Calculated properties

Task: estimate the r2SCAN result for Zn at the Ti position (Zn_{Ti}) in anatase (TiO2) (charge -2, atom: Ti with 6 O at 1.86 to 2.03 Å, 3.0 Å from the defect).
Answer: QTAIM atomic charge of Ti in the ground state 2.33 e and change in Ti Bader charge relative to the perfect crystal -0.01 e

Task: estimate the PBE0-D3(BJ)//ωB97X-D3(BJ) result for the gas-phase reaction Hf(CH3)2Cp2 + SiH(OSiH3)3 → Hf(Si(OSiH3)3)(CH3)Cp2 + CH4 (second reactant: a molecular model of a hydride; surface modeled: silica) (remark: not checked against measurements).
Answer: ΔH_rxn at 298 K -45.8 kJ mol⁻¹

Task: estimate the r2SCAN result for a normal Si-Si bond near the interface between SiO2 and Si0.5Ge0.5(001) strained to the Si lattice constant (1.6 Å into the Si0.5Ge0.5 from interface 1, total charge 0, reaction: Si-Si + H2 → Si-H + H-Si) (remark: one path at one site in one model; the reactants have a lower arrangement; not checked against measurements).
Answer: energy of the initial state with respect to the neutral site plus free H2 0.81 eV

Q: What does r2SCAN+rVV10 give for the reaction 1/2 Cl2(g) → Cl(surface) on rearranged form of bare C54-TiSi2(001), after adsorbing 15.3 Cl per nm² (1.57 nm² supercell) (remark: not checked against measurements; a rebuilt layer, which a real surface needn't reach)?
A: The mean differential reaction energy over the range from zero to this coverage is -2.10 eV and the mean ΔE_rxn from 11.5 nm⁻² up to this coverage is -1.67 eV.

Q: What does RPBE//rev-vdW-DF2 give for the reaction CH3C(C)CCH3* → CH3C(C)CCH2* + H* on Ru/Si-terminated CsCl-type RuSi(110) (remark: not checked against measurements)?
A: The ΔE_rxn (species adsorbed separately) is 0.55 eV.

Q: What does optB88-vdW//rev-vdW-DF2 give for H2 adsorbed on Ru(0001) precovered with 2.5 chd per nm² (1.59 nm² cell, chd: 1,3-cyclohexadiene) (remark: the same calculation in rev-vdW-DF2 missed its lab check on clean surfaces; an adsorbed state may be short-lived)?
A: The adsorption energy E_ads (negative = bound) is -0.19 eV.

Q: What does DD-r2SCAN + one-dimensional multiphonon theory with HSE06 coupling give for interstitial Nb in diamond cubic Si (space group Fd-3m) (net spin 2 μB at charge +1 and 1 μB at charge 0) (remark: from an extrapolated curve; other routes probably dominate; such values missed their lab check badly, and real capture can be far faster)?
A: The electron trapping cross-section at 300 K, direct multiphonon mechanism, trap charge +1 before capture is 5e-22 cm² and the direct multiphonon-emission cross section for valence-band hole capture at 300 K, q = 0 is 9.4e-23 cm².

Task: estimate the LDA result for Sm-doped antipolar orthorhombic Pbca HfO2 with 18.8% Sm on the cation sites and 4.69% charge-compensating O vacancies on the O sites (fully relaxed Hf26Sm6O61 supercell, one special quasi-random structure) (remark: not checked against measurements; the polar phase is strongly distorted; a more distorted form of the stress-free antipolar phase is lower).
Answer: energy relative to the polar orthorhombic Pca2_1 phase 5.8 meV per formula unit

Task: estimate the r2SCAN+rVV10 result for the reaction Al-N + HF → Al-F + H-N of one molecule with one Al-N bond in amorphous AlN (at one 1.9 Å bond picked as typical, with the attacked Al bonded to 4 N, and the leaving N to 4 Al at angles of 112°, 116° and 121° to the bond, before the molecule comes) (remark: a learned potential made the glass).
Answer: QTAIM charge of the attacked Al center 2.41 e and net atomic charge of the leaving N from Bader analysis -2.40 e

Q: What does optB88-vdW//r2SCAN+rVV10 give for the reaction MoO2Br2 → MoO2Br* + Br* at a full inhibitor layer of acetylacetone (enol) (bound by Hacac → C5H7O2* + ½ H2; 3.4 per nm²) on pristine TiN(100) (surface cell area 1.78 nm²) (remark: not checked against measurements; from a constrained structure, not a true saddle; its electronic state is in doubt)?
A: The ETS relative to the separated reactants is -0.02 eV and the increase in TS energy caused by the inhibitor, relative to the uninhibited surface, each at its best site is 3.69 eV.

Task: estimate the scalar-relativistic ωB97M-V result for the tin–iodine neutral-atom pair in isolation (lowest potential curve found, separated-atom asymptote set to zero) (remark: not checked against measurements).
Answer: potential energy of interaction with the atoms 0.35 Å apart 9626.7 eV, potential energy of interaction with the atoms 0.4 Å apart 6740.6 eV, potential energy of interaction with the atoms 0.45 Å apart 4888.1 eV, potential energy of interaction with the atoms 0.5 Å apart 3621.2 eV, potential energy of interaction with the atoms 0.6 Å apart 2047.9 eV and potential energy of interaction with the atoms 0.7 Å apart 1206.5 eV

Task: estimate the r2SCAN + Boltzmann transport with a constant mean free path result for Mg2Rh5GeB2 (space group #127) (cell and coordinates from the r²SCAN meta-GGA) (remark: this method missed its lab check).
Answer: low-field ordinary Hall constant at 295 K for a field applied along the a direction (positive if hole-like) 11.9 ×10⁻¹⁰ m³/C, ordinary weak-field Hall coefficient at 295 K with the field along the c axis (negative for electron-like carriers) 9.08 ×10⁻¹⁰ m³/C and directionally averaged low-field Hall coefficient R0 at T = 295 K 11.0 ×10⁻¹⁰ m³/C

Q: What does CCSD(T)//ωB97X-D3(BJ) give for the gas-phase dissociative ionization e⁻ + HfCp(NH2) → HfCp⁺ + NH2 + 2 e⁻ (remark: not checked against measurements; a ground state's spin is unsure)?
A: The thermodynamic threshold (T = 0 K) is 10.54 eV.

Task: estimate the r2SCAN+rVV10//rev-vdW-DF2 result for Al(Me-amd)(C2H5)2* dissociation into Al(Me-amd)(C2H5)* and C2H5* on Al/Sc-terminated Al3Sc(111) (Me-amd: N,N'-dimethylacetamidinate) (remark: the same calculation in rev-vdW-DF2 missed its lab check).
Answer: forward barrier Ea,fwd, referenced to the adsorbed reactant 0.55 eV and transition-state energy referenced to the vapour-phase reactant -0.93 eV

Task: estimate the ωB97M-V/C-PCM//B3LYP-D4 result for H3O⁺-assisted cleavage of the In–N bond by HF in water for the In(OH)2(H2O)-NHIn(OH)2(H2O) cluster model of InN (3 additional explicit water molecules, 1 M preassociated etchant, incoming ligand binds to the metal first) (remark: this method missed its lab check; includes the metal's uptake of water; the metal may hold too few waters; forms with a further bridge, which can be much lower, were left out).
Answer: ΔG of the reactant complex vs. separated reactants (25 °C) -125.4 kJ mol⁻¹, G_rel of the 1st TS (forming In–F bond, 25 °C, zero at separated reactants) -103.4 kJ mol⁻¹, ΔG of the intermediate vs. separated reactants (bond intact, new ligand other than H2O on the metal, 25 °C) -150.4 kJ mol⁻¹, G(TS2) − G(separated reactants) for In–N bond breaking with H transfer at 25 °C -74.2 kJ mol⁻¹ and G(product complex) − G(separated reactants) at 25 °C -125.2 kJ mol⁻¹

Q: What does PBE0-D3(BJ)/SMD//B3LYP-D4 give for the wet-etch step in which aqueous HF2⁻ breaks the Si-H bond of SiGe (modeled as the cluster Si(GeH3)2(SiH3)-H) (microsolvated by 3 extra waters, 1 mol/L etchant, associative route) (remark: this method missed its lab check)?
A: The ΔG of the reactant complex vs. separated reactants (25 °C) is 31.1 kJ mol⁻¹, the G(TS1) − ΣG(isolated reactants) at 25 °C (Si–F bond formation and 2 H transfers) is 69.9 kJ mol⁻¹, the relative Gibbs energy of the intermediate adduct (25 °C, separated reactants taken as zero) is 65.4 kJ mol⁻¹, the free energy of the Si–H cleavage/H-transfer transition state TS2 at 25 °C relative to the reactants at infinite separation is 91.1 kJ mol⁻¹ and the G(product complex) − G(separated reactants) at 25 °C is -10.7 kJ mol⁻¹.

Task: estimate the rev-vdW-DF2//r2SCAN+rVV10 result for the etch step (*O)SiF3 + HF(g) + HF(g) → *OH + HF(g) + SiF4(g) (HF breaking the last Si-O back bond, with a second HF as the proton's relay; once the site has reacted with 1 HF) on amorphous SiO2 with an OH coverage of 4.1 nm⁻² (starting geometry around one Si atom: Si-F bonds of 1.56, 1.57 and 1.57 Å, Si-O bond of 1.59 Å, in a cell of 1.45 nm²) (remark: r2SCAN+rVV10 missed its lab check on barriers; one patch of a glass that a learned potential made; one site of one small amorphous model; the surface is metastable, as it has a lower form).
Answer: intrinsic activation energy (relative to the adsorbed reactant) 1.36 eV, transition state energy with respect to the separated reactants 0.12 eV and backward barrier from the adsorbed product state 1.11 eV

Task: estimate the r2SCAN+rVV10 result for BMe3 adsorbed on bare Co(0001) (coverage 1.19 per nm², intact).
Answer: length of the shortest adsorbate-to-surface B-Co bond 2.38 Å, length of the shortest adsorbate-to-surface C-Co bond 2.32 Å, largest change in boron-carbon bond length on adsorption 0.052 Å and largest change in carbon-hydrogen bond length on adsorption 0.045 Å

Q: What does harmonic transition-state theory on RPBE//rev-vdW-DF2 give for the reaction H2O* + O* → 2 OH* on Al/Co-terminated CoAl(110)?
A: The log10 of the reverse rate constant in s⁻¹ at 300 °C, per site at unit coverages is 11.9.

Q: What does HSE06 at r2SCAN's lattice give for a defect pair of Mg at the Hf position and Si at the Hf position (Mg_{Hf}–Si_{Hf}) in monoclinic HfO2 (space group #14) (charge -2, C1 symmetry, local vibrational mode: the 2nd highest of 2, mainly a stretch of O-Si) (remark: its lab check passed, but had no case like this; may lie within the host's longitudinal optical band)?
A: The harm. freq. is 877 cm^-1.

Task: estimate the PBEsol result for Ti-doped polar orthorhombic HfO2 (Pca2₁) with Ti on 12.5% of cation sites (ε_biax = +2%, (111) film, one Hf28Ti4O64 SQS, monodomain, axes: 1 long, 3 along P (P = 0 in fluorite)) (remark: not checked against measurements).
Answer: elastic constant C11 110 GPa, elastic constant C22 317 GPa, elastic constant C33 327 GPa, elastic constant C23 72 GPa, elastic constant C13 -9 GPa and elastic constant C12 12 GPa

Q: What does ωB97M-V/SMD//B3LYP-D4 give for aqueous germanium–germanium bond oxidation in the GeH(GeH3)(OH)–GeH3 cluster model of Ge with HO2⁻ as the oxidant (3 additional explicit waters, etchant concentration 1 mol L⁻¹, via a stepwise oxidation mechanism, not the lowest route located) (remark: this method missed its lab check; rough, as a constrained structure stands in for a saddle; ωB97M-V's barriers for Ge and SiGe are far above those from measured etch rates)?
A: The largest free energy barrier at 25 °C measured from the reactants or any preceding minimum is 88.6 kJ mol⁻¹.

Task: estimate the r2SCAN result for an In atom (with a share of the trapped electrons; neighbours O at 2.18, 2.21 and 2.21 Å; nearest metal Zn at 2.65 Å; 3.98 Å from the defect) at an O vacancy holding one H (charge -1; as H on metal; the missing O was bonded to 2 In and 2 Zn; nearest metals Zn at 1.8 Å, Zn at 1.9 Å, In at 2.1 Å, In at 2.5 Å and Zn at 3.6 Å) in amorphous mixed oxide of indium, gallium and zinc in the atomic proportions 4:2:3 (remark: not checked against measurements; a learned potential made the glass; it may ionize in a larger cell; metals trap two of the electrons, and in HSE06 such forms are almost never as stable as charge +1; without the cell's charged background, about 0.2 eV higher per unit of positive charge; with the core hole its sign may differ).
Answer: initial-state ΔBE(In 1s) vs. the In mean in the defect-free film 0.36 eV and ΔEB(In 1s, initial state) with respect to the same site in the defect-free cell 0.17 eV

Task: estimate the ωB97M-V//ωB97X-D3(BJ) result for the gas-phase reaction Si(OCH3)3(CH2CH2CH3) + Si(CH3)(OSiH3)3 → Si(CH3)(OCH3)2(CH2CH2CH3) + Si(OCH3)(OSiH3)3 (second reactant: a molecular model of a methyl; surface modeled: a low-k organosilicate).
Answer: Eckart κ(T) for the highest transition state at T = 100 °C 1, Eckart κ(T) for the highest transition state at T = 200 °C 1, Eckart κ(T) for the highest transition state at T = 300 °C 1 and Eckart κ(T) for the highest transition state at T = 400 °C 1

Q: What does ωB97X-D3(BJ) give for gaseous Sn(nBu)Cl3 (name: butyltrichlorotin)?
A: The center–ligand internuclear distance R(Sn–C) is 2.113 Å, the center–ligand internuclear distance R(Sn–Cl) is 2.301 Å, the minimum C-Sn-Cl angle is 112 degrees, the max. bond angle C-Sn-Cl is 114 degrees, the smallest chlorine–tin–chlorine angle is 106 degrees and the largest Cl–Sn–Cl bond angle is 107 degrees.

Q: What does scalar-relativistic r2SCAN give for the gold–bismuth neutral-atom pair in isolation (lowest electronic state found, interaction energy divided by the bare nuclear Coulomb repulsion) (remark: not checked against measurements; lacks spin-orbit coupling, which matters here)?
A: The screening function at an interatomic distance of 1.2 Å is 0.00219, the screening function at an interatomic distance of 1.3 Å is 0.00154, the screening function at an interatomic distance of 1.4 Å is 0.00107, the screening function at an interatomic distance of 1.5 Å is 0.000730, the screening function at an interatomic distance of 1.6 Å is 0.000487 and the screening function at an interatomic distance of 1.8 Å is 0.000192.

Task: estimate the HSE06 on r2SCAN geometries result for a Zn atom (with a share of the trapped electrons; neighbours O at 2.13, 2.15, 2.17 and 2.18 Å; nearest metal In at 2.64 Å; 2.59 Å from the defect) at interstitial H (charge -1; as a hydroxyl; nearest metals Ga at 2.5 Å, Ga at 2.6 Å, Zn at 2.6 Å, Ga at 2.8 Å and Zn at 2.9 Å) in a-InGaZnO4 obtained at a quenching rate of 270 K ps⁻¹ (remark: such values missed their lab check; a learned potential made the glass; it may ionize in a larger cell; metals trap two of the electrons, and in HSE06 such forms are almost never as stable as charge +1).
Answer: ⁶⁷Zn quadrupolar coupling constant C_Q 17.0 MHz and quadrupole asymmetry parameter η 0.61

Task: estimate the r2SCAN result for Mg at the Al position (Mg_{Al}) in RuAl (space group #221).
Answer: defect relaxation volume (216-site supercell) 3.0 Å³, minimum interatomic distance between the defect atom and Ru 2.63 Å and net atomic charge of the Mg defect atom from Bader analysis 1.60 e

Q: What does PBEsol give for O interstitial in a stack of monoclinic HfO2(010) between two W(110) electrodes (in the electrode, 2.5 Å from interface 1, 9.4×10¹³ cm⁻²) (remark: one site in one model; not checked against measurements)?
A: The ΔEf at the gate-electrode Fermi level, O2 molecules as reference is 0.06 eV.

Q: What does optB88-vdW//rev-vdW-DF2 give for the (012) surface of Rh2Si (space group Pnma) (outer planes as cut: Rh/Rh/Si/Si at depths of 0.0/0.1/0.3/0.5 Å, axes: 5.5 × 3.9 × 7.4 Å) (remark: not checked against measurements)?
A: The work function is 4.91 eV.

Task: estimate the B2GP-PLYP-D3(BJ)//ωB97X-D3(BJ) result for gaseous TiEtCl2⁻ (triplet, rearranged, anion of: dichloro(ethyl)titanium) (remark: the singlet is spin-contaminated, so the true gap is probably about twice this).
Answer: electronic energy of the singlet state with respect to the triplet state 0.28 eV

Task: estimate the PBEsol ΔSCF on r2SCAN+rVV10 geometries result for a surface W atom (bonded to 10 W, and to F and Cl of the adsorbate; 0.1 Å above the adsorbate-free surface's top heavy atom) beside reacted ClF3 (split into Cl (on W) and 3 × F (on W)) on bare W(110) (coverage 0.88 per nm²) (remark: its lab check passed, but had no case like this; other products may be lower).
Answer: Fermi-referenced W 4f7/2 XPS binding energy calibrated to a single measured peak 31.43 eV and W 4f7/2 CLS relative to the substrate component 0.03 eV